DFT results

Q: What does Boltzmann equation in PET-MAD, on a structure that the potential relaxed and DFT didn't give for Pb5TeS4 [R-3m] (temperature: 300)?
A: The mean relative phonon linewidth at 300 K (BTE, machine-learning potential) is 17.32 %.

Task: estimate the Boltzmann equation in PET-MAD, on a structure that the potential relaxed and DFT didn't result for Rb2BaCu2O3 [Cm] (temperature: 300).
Answer: mean relative phonon linewidth at 300 K (BTE, machine-learning potential) 12.30 %

Q: What does Boltzmann equation in PET-MAD, on a structure that the potential relaxed and DFT didn't give for AgBaHgAlTe4 [P31] (temperature: 300)?
A: The mean relative phonon linewidth at 300 K (BTE, machine-learning potential) is 15.60 %.

Task: estimate the Boltzmann equation in PET-OMat, on a structure that the potential relaxed and DFT didn't result for NiO [Fm-3m] (temperature: 300, grain: 20).
Answer: mean relative phonon linewidth at 300 K (BTE, machine-learning potential) 2.22 %, relative coherence contribution to the lattice thermal conductivity at 300 K (BTE, machine-learned potential) 0.57 %, relative contribution of four-phonon processes to the scattering of heat-carrying modes at 300 K, from the Boltzmann transport equation with a machine-learned potential 12.9 % and phonon mean free path at which the normalized cumulative κL reaches 0.5 (BTE with an MLFF, T = 300 K) 191.7 nm

Task: estimate the Boltzmann equation in PET-MAD, on a structure that the potential relaxed and DFT didn't result for Ca2MgC3O9 [C2] (temperature: 300).
Answer: mean relative phonon linewidth at 300 K (BTE, machine-learning potential) 8.10 %

Q: What does Boltzmann equation in PET-MAD, on a structure that the potential relaxed and DFT didn't give for hexagonal ZrO [P-62m] (temperature: 300)?
A: The mean relative phonon linewidth at 300 K (BTE, machine-learning potential) is 0.45 %, the relative coherence contribution to the lattice thermal conductivity at 300 K (BTE, machine-learned potential) is 0.55 %, the relative contribution of four-phonon processes to the scattering of heat-carrying modes at 300 K, from the Boltzmann transport equation with a machine-learned potential is 3.4 % and the phonon mean free path at which the normalized cumulative κL reaches 0.5 (BTE with an MLFF, T = 300 K) is 75.4 nm.

Task: estimate the Boltzmann equation in PET-MAD, on a structure that the potential relaxed and DFT didn't result for K3Ga2As3O12 [Cm] (temperature: 300).
Answer: mean relative phonon linewidth at 300 K (BTE, machine-learning potential) 9.72 %

Task: estimate the Boltzmann equation in PET-MAD, on a structure that the potential relaxed and DFT didn't result for Ag3Sn2Si3P6 [I-43m] (temperature: 300).
Answer: mean relative phonon linewidth at 300 K (BTE, machine-learning potential) 3.66 % and relative contribution of four-phonon processes to the scattering of heat-carrying modes at 300 K, from the Boltzmann transport equation with a machine-learned potential 10.4 %

Task: estimate the Boltzmann equation in PET-MAD, on a structure that the potential relaxed and DFT didn't result for RbLiCrO4 [P31c] (temperature: 300).
Answer: mean relative phonon linewidth at 300 K (BTE, machine-learning potential) 17.09 %

Task: estimate the Boltzmann equation in PET-MAD, on a structure that the potential relaxed and DFT didn't result for Cs2Rb2Mg3Br4Cl6 [Cmce] (temperature: 300).
Answer: mean relative phonon linewidth at 300 K (BTE, machine-learning potential) 8.08 %

Task: estimate the Boltzmann equation in PET-OMat, on a structure that the potential relaxed and DFT didn't result for Sm2O3 [C2/m] (temperature: 300).
Answer: mean relative phonon linewidth at 300 K (BTE, machine-learning potential) 15.55 %

Q: What does Boltzmann equation in PET-MAD, on a structure that the potential relaxed and DFT didn't give for Ba3Si4C2 [Ibam] (temperature: 300)?
A: The mean relative phonon linewidth at 300 K (BTE, machine-learning potential) is 14.19 %.

Q: What does Boltzmann equation in PET-MAD, on a structure that the potential relaxed and DFT didn't give for TlAgBi2Se4 [R-3m] (temperature: 300)?
A: The mean relative phonon linewidth at 300 K (BTE, machine-learning potential) is 12.97 %.

Q: What does Boltzmann equation in PET-MAD, on a structure that the potential relaxed and DFT didn't give for Ag2BaSnTe4 [I222] (temperature: 300)?
A: The mean relative phonon linewidth at 300 K (BTE, machine-learning potential) is 23.38 %.

Task: estimate the Boltzmann equation in PET-MAD, on a structure that the potential relaxed and DFT didn't result for KTlGa2Te4 [I422] (temperature: 300).
Answer: mean relative phonon linewidth at 300 K (BTE, machine-learning potential) 10.36 %

Task: estimate the Boltzmann equation in PET-MAD, on a structure that the potential relaxed and DFT didn't result for Cd4SbPI2 [Pc] (temperature: 300).
Answer: mean relative phonon linewidth at 300 K (BTE, machine-learning potential) 18.40 %